[LDA] Ti₂ZnGa (P4/mmm), (001) biaxial strain, ε = +3.6%: calculated band gap = 0.0 eV
[PBEsol] Cr₂Mn (C2/m): D(E) averaged from about 0.2 eV below to about 0.2 eV above EF = 1.226 states/eV per atom
[r2SCAN] Ta₄W₃Ru (Pmmm): lattice parameter a = 3.211 Å, cell parameter along the b axis = 4.546 Å, unit-cell edge length c = 9.087 Å, calculated density = 17.23 g/cm3, mean nearest-neighbor separation = 2.768 Å
[r²SCAN+D3(BJ)] HgInBr₄ (P1̄): formation energy from the elements = -1.0 eV atom⁻¹
[rev-vdW-DF2] Sn₂PtS₆ (P3̄m1): formation energy from the elements = -0.5 eV atom⁻¹
[PBEsol] Ba₂Zr₂S₅ (P4/mmm): formation energy from the elements = -1.8 eV atom⁻¹
[PBEsol] Hf4AuAsO2 (P-6m2): formation energy from the elements = -1.5 eV atom⁻¹
[rigid-ion Morse (force field)] Ca2ZnO3 (Immm) (remark: without LO-TO splitting): ω_max(Γ) = 556 1/cm